Calculated properties

α-Al2O3 (R-3c, No. 167), point defect Co_Al, total magnetic moment 2 μB for q = 0 and 3 μB for q = -1, metastable configuration at q = 0
functional: DD-r2SCAN
remark: a lower electronic state was found; such values missed their lab check
emission FWHM at 0 K for electron capture in charge state 0: 0.79 eV
emission bandwidth at 0 K for hole capture by a center of charge -1: 0.71 eV

beta-Ga2O3 (C2/m, No. 12), (Li_Ga + H_i) complex, on Ga bonded to 4 O at 1.84 Å on average, magnetization 1 μB per cell at charge 0 and 0 μB per cell at charge -1
functional: DD-r2SCAN
remark: the host also self-traps holes; such values missed their lab check
emission bandwidth at 0 K for hole capture by a center of charge -1: 0.57 eV

GaP, point defect P_i, spin state with total moment 1 μB for defect charge 0 and 0 μB for defect charge -1
functional: DD-r2SCAN
remark: such values missed their lab check
emission bandwidth at 0 K for hole capture by a center of charge -1: 0.12 eV

HfZrO4 (Pc, No. 7), (C_O + H_i) complex, at an O site coordinated by 1 Hf and 2 Zr (mean distance 2.11 Å), magnetic moment 0 μB in charge state +1 and 1 μB in charge state 0
functional: HISS
remark: a lower electronic state was found; one charge is never the lowest (negative U); one vibration describes it poorly; the host also self-traps holes; such values missed their lab check
emission bandwidth at 0 K for hole capture by a center of charge 0: 0.49 eV

m-ZrO2, point defect Cl_O, on O bonded to 3 Zr at 2.09 Å on average, magnetization 1 μB per cell at charge 0 and 0 μB per cell at charge -1
functional: DFT (r2SCAN)
remark: one charge would lose its carrier to a band; the host also self-traps holes; such values missed their lab check
emission bandwidth at 0 K for hole capture by a center of charge -1: 0.40 eV

α-quartz SiO2, (C_O + F_O) complex, spin state with total moment 0 μB for defect charge +1 and 1 μB for defect charge 0
functional: hybrid DFT (HSE06)
remark: such values missed their lab check
emission FWHM at 0 K for electron capture in charge state +1: 0.66 eV

monoclinic HfO2 (P21/c, No. 14), (Ti_Hf + N_i) complex, total magnetic moment 0 μB for q = +1 and 1 μB for q = 0, metastable configuration at q = 0
functional: DFT (r2SCAN)
remark: one charge is never the lowest (negative U); the host also self-traps holes; such values missed their lab check
emission bandwidth at 0 K for hole capture by a center of charge 0: 0.52 eV

cubic Y2O3 (Ia-3, No. 206), point defect Zr_Y, Y site surrounded by 6 O atoms averaging 2.28 Å away, m_tot(q = 0) = 1 μB, m_tot(q = -1) = 0 μB, q = -1 not in its ground-state configuration
functional: DD-r2SCAN
remark: a lower electronic state was found; the host also self-traps holes; such values missed their lab check
emission bandwidth at 0 K for hole capture by a center of charge -1: 0.50 eV

AlN, point defect Sb_N, spin state with total moment 3 μB for defect charge +3 and 2 μB for defect charge +2
functional: HISS
remark: the spin is unsure; such values missed their lab check
emission FWHM at 0 K for electron capture in charge state +3: 0.51 eV

InP, point defect Ag_In, spin state with total moment 1 μB for defect charge -1 and 0 μB for defect charge -2
functional: HISS
remark: such values missed their lab check
emission FWHM at 0 K for electron capture in charge state -1: 0.14 eV
emission bandwidth at 0 K for hole capture by a center of charge -2: 0.12 eV

β-Si3N4 (P63/m, No. 176), (Mg_Si + Ti_Si) complex, spin state with total moment 0 μB for defect charge -2 and 1 μB for defect charge -3
functional: HISS
remark: the pair isn't bound at some charges; such values missed their lab check
emission bandwidth at 0 K for hole capture by a center of charge -3: 0.63 eV

4H-SiC (P63mc), Mg on Si's site next to Mg on Si's site, on the hexagonal site of Si and the quasi-cubic site of Si, net spin 3 μB at charge -1 and 2 μB at charge -2, in a metastable form at charge -2
functional: DD-r2SCAN
remark: the spin is unsure; the pair isn't bound at some charges; such values missed their lab check
emission FWHM at 0 K for electron capture in charge state -1: 0.43 eV

GaAs, point defect Ru_i, spin state with total moment 0 μB for defect charge +2 and 1 μB for defect charge +1
functional: HISS
remark: such values missed their lab check
emission FWHM at 0 K for electron capture in charge state +2: 0.13 eV

zinc-blende SiGe (F-43m, No. 216), (V_Ge + H_i) complex, chemically ordered alloy, total spin moment of 0 μ_B in the -1 charge state and 1 μ_B in the -2 charge state
functional: hybrid DFT (HSE06)
remark: the same atoms are lower as another defect; the spin is unsure; such values missed their lab check
emission bandwidth at 0 K for hole capture by a center of charge -2: 0.11 eV

C (Fd-3m, No. 227), point defect N_i, spin state with total moment 1 μB for defect charge 0 and 0 μB for defect charge -1
functional: hybrid DFT (HSE06)
remark: such values missed their lab check
emission FWHM at 0 K for electron capture in charge state 0: 0.17 eV
emission bandwidth at 0 K for hole capture by a center of charge -1: 0.17 eV

wurtzite GaN (P63mc), Ge on Ga's site next to interstitial N, net spin 2 μB at charge +2 and 1 μB at charge +1
functional: DD-r2SCAN
remark: the pair isn't bound at some charges; such values missed their lab check
emission FWHM at 0 K for electron capture in charge state +2: 0.51 eV
emission bandwidth at 0 K for hole capture by a center of charge +1: 0.48 eV

Si, point defect Cd_Si, spin state with total moment 1 μB for defect charge -1 and 0 μB for defect charge -2
functional: hybrid DFT (HSE06)
remark: such values missed their lab check
emission FWHM at 0 K for electron capture in charge state -1: 0.13 eV

wurtzite BeO (P63mc, No. 186), point defect B_Be, spin state with total moment 1 μB for defect charge 0 and 0 μB for defect charge -1
functional: DFT (r2SCAN)
remark: one charge is never the lowest (negative U); such values missed their lab check
emission bandwidth at 0 K for hole capture by a center of charge -1: 1.12 eV

tetragonal SrTiO3 (I4/mcm, No. 140), point defect Co_Ti, spin state with total moment 4 μB for defect charge -1 and 3 μB for defect charge -2
functional: hybrid DFT (HSE06)
remark: depends on the cell's size; may include a distortion of the host itself; such values missed their lab check
emission bandwidth at 0 K for hole capture by a center of charge -2: 0.52 eV

rutile TiO2 (P42/mnm), Tc on Ti's site, net spin 1 μB at charge +2 and 2 μB at charge +1
functional: DD-r2SCAN
remark: depends on the cell's size; such values missed their lab check
emission FWHM at 0 K for electron capture in charge state +2: 0.49 eV

tetragonal rutile SnO2, point defect Hg_Sn, spin state with total moment 1 μB for defect charge -1 and 0 μB for defect charge -2
functional: HISS
remark: such values missed their lab check
emission bandwidth at 0 K for hole capture by a center of charge -2: 0.46 eV

2H-WS2 (P63/mmc), interstitial H, net spin 1 μB at charge 0 and 0 μB at charge -1
functional: DD-r2SCAN
remark: such values missed their lab check
emission FWHM at 0 K for electron capture in charge state 0: 0.12 eV
emission bandwidth at 0 K for hole capture by a center of charge -1: 0.11 eV

cubic In2O3, point defect Zn_In, on In bonded to 6 O at 2.19 Å on average, magnetization 2 μB per cell at charge +1 and 1 μB per cell at charge 0
functional: hybrid DFT (HSE06)
remark: the same atoms are lower as another defect; such values missed their lab check
emission FWHM at 0 K for electron capture in charge state +1: 0.46 eV

hexagonal La2O3 (P-3m1, No. 164), point defect N_O, spin state with total moment 1 μB for defect charge +2 and 0 μB for defect charge +1
functional: hybrid DFT (HSE06)
remark: one charge is never the lowest (negative U); the host also self-traps holes; such values missed their lab check
emission bandwidth at 0 K for hole capture by a center of charge +1: 0.48 eV

argutite (GeO2), point defect Co_Ge, total magnetic moment 0 μB for q = -1 and 1 μB for q = -2, metastable configuration at q = -2
functional: hybrid DFT (HSE06)
remark: a lower electronic state was found; such values missed their lab check
emission bandwidth at 0 K for hole capture by a center of charge -2: 0.66 eV

CdTe, point defect Ru_Cd, spin state with total moment 0 μB for defect charge +2 and 1 μB for defect charge +1
functional: DD-r2SCAN
remark: such values missed their lab check
emission FWHM at 0 K for electron capture in charge state +2: 0.12 eV

InGaZnO4 (P2/m, No. 10), (Mg_Zn + N_O) complex, ordered cation arrangement, O site bonded to 2 Ga and 2 Zn at 2.03 Å on average, net magnetization 1 μB (q = 0), 0 μB (q = -1)
functional: hybrid DFT (HSE06)
remark: the pair isn't bound at some charges; such values missed their lab check
emission bandwidth at 0 K for hole capture by a center of charge -1: 0.47 eV

cubic Sc2O3 (Ia-3, No. 206), point defect V_O, spin state with total moment 0 μB for defect charge +2 and 1 μB for defect charge +1
functional: HISS
remark: such values missed their lab check
emission FWHM at 0 K for electron capture in charge state +2: 0.59 eV
emission bandwidth at 0 K for hole capture by a center of charge +1: 0.60 eV

CuAu-type InGaAs2, point defect Pd_Ga, spin state with total moment 0 μB for defect charge +1 and 1 μB for defect charge 0
functional: DFT (r2SCAN)
remark: such values missed their lab check
emission FWHM at 0 K for electron capture in charge state +1: 0.07 eV